Computed values

Formula	System	Theory	Remark	Mode-averaged phonon-defect scattering rate at 2 THz with only the interatomic force constants (IFCs) perturbed [ns⁻¹]	Mode-averaged phonon-defect scattering rate at 3 THz with only the interatomic force constants (IFCs) perturbed [ns⁻¹]	Mode-averaged phonon-defect scattering rate at 4 THz with only the interatomic force constants (IFCs) perturbed [ns⁻¹]	Mode-averaged phonon-defect scattering rate at 6 THz with only the interatomic force constants (IFCs) perturbed [ns⁻¹]	Mode-averaged phonon-defect scattering rate at 8 THz with only the interatomic force constants (IFCs) perturbed [ns⁻¹]	Mode-averaged phonon-defect scattering rate at 12 THz with only the interatomic force constants (IFCs) perturbed [ns⁻¹]
4H-carborundum	Ga atom occupying a C lattice site (GaC), 4H polytype, hexagonal (h) C site, neutral, 1 unpaired electron, 1e20 defects/cm³	PBEsol (partly with r²SCAN force constants) + T-matrix and Boltzmann transport	the same calculation in r2SCAN missed its lab check; leaves out scattering by the defect's spin or reorientation; rough, as its electronic state depends on the k-points; sensitive to a small gap between the defect's levels	1.7	11	50	200	210	120